DFT results

crystal & space group & case & theory & remark & result \\
\hline
CoGe4La2Pt3 & P-4m2 & ferromagnetic (110) sheets with alternating magnetization & v2-sregTM & - & density of electronic states g(E) within roughly 0.4 eV on either side of the Fermi level 0.503 states/eV per atom; max. atomic spin moment ms 1.273 Bohr magnetons \\
AgI6Na & P-1 & -0.75% equibiaxial strain in (001) & r2SCAN & - & calculated Eg^dir 0.479 eV \\
CoNi5 & P-62m & -2% equibiaxial strain in (0001) & EAM (force field) & - & V/N 10.7 Å^3/atom \\
LaLi5 & F-43m & - & vdW-DF-cx & - & V/N 23.1 Å^3/atom \\
AlBa2PSi & P21/m & - & rSCAN & - & calculated Eg^dir 0.600 eV \\
Cd2Ni3Pt3 & Pmmm & - & HSE06 & - & heat of formation -0.29 eV per atom \\
BiCuS2SeSr & Cmcm & - & PET-OMat-S (machine-learned potential) & - & lowest zone-center optical phonon frequency (negative if imaginary) 33.30 cm-1 \\
AlPd5Zn4 & P4/mmm & - & HSE06 & doubtful: it includes the strain energy of another functional's geometry & heat of formation -0.79 eV per atom \\
ZnSiBiSb & I212121 & - & PBEsol & - & heat of formation 0.16 eV per atom \\
CoMo2Ni2Si4 & P3m1 & - & HSE06 & - & density of electronic states g(E) within roughly 0.2 eV on either side of the Fermi level 0.310 states/eV per atom \\
Pb5S2SeTe2 & I4mm & +3% equibiaxial strain in (110) & AK13 & - & reciprocal of the direction-averaged inverse hole effective mass 0.335 mₑ \\
GaHf2Mn3 & R-3m & 20 GPa & r²SCAN-L & - & density of electronic states g(E) within roughly 0.2 eV on either side of the Fermi level 0.822 states/eV per atom \\